Simulation summary

According to r2SCAN+rVV10, a surface Al atom (bonded to 3 N; 2.0 Å below the adsorbate-free surface's top heavy atom) beside intact adsorbed MoO2Cl2 on AlN(0001) with 75% F coverage relative to the top-layer Al sites (adsorption density 1.00 nm⁻²) (remark: the slab has an unscreened polarization field; a bond of the surface opens) has a shortest bond length Al-N of 1.82 Å and a longest bond length Al-N of 1.83 Å.